## perovskite phase of PbTiO3, (110) film at 0% biaxial strain, space group P1
r²SCAN+rVV10 results
remark: not checked against measurements
average distance from Pb to its bonded neighbors: 2.659 Å
length of the shortest bond to any lead atom: 2.486 Å
effective coordination number of Pb: 8.5
maximum Pb displacement from the ideal position: 0.45 Å
average distance from Ti to its bonded neighbors: 1.925 Å
length of the shortest bond to any titanium atom: 1.775 Å